Computed values

At the r²SCAN+D3(BJ) level, a 2D sheet of ClCuSe2 in P2_1/c, #14 (layer number N = 1) shows an electron affinity (EA) of 4.73 eV. At the optB88-vdW level, a carbon substitutional on nitrogen in Cl4NV in P-1, #2 (site fraction 1/6) shows a net spin magnetization integrated over the cell of 1 μB and a maximum local spin moment of 0.497 μB. At the PBEsol level, H4LuO4Sc3Se4 in Cm, #8 shows a calculated energy band gap of 1.36 eV. At the HSE06 level, Co2NiPd3Ti6 in Cmmm, #65 shows a ΔE_f of -0.35 eV/atom. At the r²SCAN+D3(BJ)-ATM level, F6FrOs(11-20) surface in R-3, #148 (8.1 Å thick layer) shows a maximum local spin moment of 1.654 μB. At the optPBE-vdW level, Pd substituting for W in WRh3 in P63/mmc (1 in 6) shows a N(E) within ~0.4 eV of E_F of 0.918 states/eV per atom. According to PBEsol, Al2As3Sc3Se3 in Pmm2, #25 has a mean electronic dielectric constant ε_∞ of 7.572 and a mean long-wavelength refractive index of 2.752. At the PBEsol level, FeNbNi2(1 0 0) surface in I4/mmm, #139 (9.0 Å thick layer) shows a magnetic moment per atom of 0.40 μ_B/atom. At the BEEF-vdW level, Mo substituting for Ti in Heusler TiPd2Al in Fm-3m (1 in 8) shows a N(E) within ~0.4 eV of E_F of 0.808 states/eV per atom. According to HSE06, Al substituting for Si in CdSnSiO5 in C2/c (1 in 4) has a calculated max. energy gap near E_F of 2.672 eV, a calculated energy gap between occupied and unoccupied states of 1.270 eV, a net spin magnetization integrated over the cell of 1 μB and a maximum local spin moment of 0.405 μB. At the PBEsol level, a thin film exposing the (010) face of AsIrTe (thickness ≈ 12 Å, S substituted for the outermost Te) shows a nearest-neighbor distance averaged over all atoms of 2.445 angstrom, an out-of-plane distance between the outermost atoms of 10.04 angstrom and a nearest-neighbor distance between a substituted site and the rest of the film of 2.389 angstrom. According to PBEsol, a neutral iridium vacancy in IrSiTa in Pnma, #62 (24-atom supercell, elemental reference states) has an energy of formation of 2.82 eV.